Calculated properties

Within optB88-vdW//rev-vdW-DF2, the bond-breaking step that turns adsorbed CH2CH into adsorbed C2H2 plus hydrogen adatom on Hf/N-terminated HfN(100) (remark: not checked against measurements; the program warned about an electronic state) is found to have a reaction energy with each species adsorbed separately of 0.19 eV.

A Si atom (bonded to 3 C and Cl) of intact adsorbed SiMe3Cl on bare Co(0001) (coverage 1.19 per nm²) was studied in r2SCAN on r2SCAN+rVV10 geometries (remark: at best metastable, as a reacted form is lower; the hole is probably overscreened in this small cell), where its Bader atomic charge q(Si) in the core-hole final state, hole charge counted equals 1.80 e and its ΔN_Bader of the adsorbate (core-hole state minus ground state, overestimates charge transfer) equals 0.47.